1. orthorhombic Cr2WMoC4 (space group Pmm2), manganese at the chromium position (Mn_Cr) (site 2 of 2), 1 out of 8: r²SCAN DOS within ~0.4 eV of EF 0.266 states/eV per atom
2. hexagonal Ti4C3As (space group P63/mmc): LDA DOS within ~0.4 eV of EF 0.364 states/eV per atom
3. triclinic HfZrNbVN4 (space group P1): r²SCAN+rVV10 DOS within ~0.4 eV of EF 0.248 states/eV per atom
4. tetragonal CaRhIrSn2 (space group P4/nmm), indium at the tin position (In_Sn) (5-fold site), x_In = 25%: r²SCAN DOS within ~0.4 eV of EF 0.449 states/eV per atom
5. tetragonal U2RuC2 (space group I4/mmm): LDA DOS within ~0.4 eV of EF 1.571 states/eV per atom, max. atomic spin moment ms 0.000 μ_B
6. monoclinic Au7Ag3 (space group C2/m): r²SCAN+SOC DOS within ~0.4 eV of EF 0.266 states/eV per atom
7. cubic Sr4Ag (space group Pm-3m), neutral silver vacancy defect (Vac_Ag), 35-atom supercell: r²SCAN+D4 DOS within ~0.4 eV of EF 1.031 states/eV per atom
8. Hf5TiN6 (space group R32), Pb substituting for Hf (site 1 of 2), 1 in 20: r²SCAN DOS within ~0.4 eV of EF 0.273 states/eV per atom
9. cubic Co3Sn7 (space group Im-3m), gallium at the tin position (Ga_Sn) (7-fold site), 1 out of 28: r²SCAN+SOC DOS within ~0.4 eV of EF 0.392 states/eV per atom
10. HfCoNiSi3 (space group R3m): r²SCAN DOS within ~0.4 eV of EF 0.349 states/eV per atom
11. WAl4 (space group P1), Cu substituting for Al (site 5 of 7), 1 in 24: r²SCAN DOS within ~0.4 eV of EF 0.308 states/eV per atom
12. rhombohedral PtNi3GeSi3 (space group R3), aluminum at the germanium position (Al_Ge), 1 out of 4: HSEsol (remark: doubtful: the average over energy may be far from the value at the Fermi level itself, and can even change the other way) DOS within ~0.4 eV of EF 0.249 states/eV per atom
13. Ru2CoNiAl4 (space group P4/mmm), Mn substituting for Ru (site 1 of 2), 1 in 8: r²SCAN DOS within ~0.4 eV of EF 0.275 states/eV per atom, spin polarization near the Fermi level -10.83 %, net spin magnetic moment per cell 2.335 μ_B, max. atomic spin moment ms 2.867 μ_B
14. Al4Zr2C5 (space group R-3m), In substituting for Al (site 2 of 2), 8.33% In: r²SCAN DOS within ~0.4 eV of EF 0.148 states/eV per atom
15. hexagonal ZrIr3B4 (space group P63/m), oxygen at the boron position (O_B) (6-fold site), 1 out of 16: AM05 DOS within ~0.4 eV of EF 0.235 states/eV per atom
16. AgCuIn2Bi2 (space group F222), neutral Bi-on-Ag antisite, 36-atom cell: BEEF-vdW DOS within ~0.4 eV of EF 0.385 states/eV per atom